First-principles data

Br1 F6 Hg1 P1 (P1), two-dimensional crystal, 2 ML by PBEsol+D3 (remark: doubtful) => valence band maximum below the vacuum level 9.82 eV
Cu1 Mo9 Ni1 Pt1 (P4mm), substitutional Nb on the Mo site (NbMo) (next to 8 Mo and 4 Ni), site fraction 1/36 by PET-OMat-S (machine-learned potential) => substitution energy E_sub 0.01 eV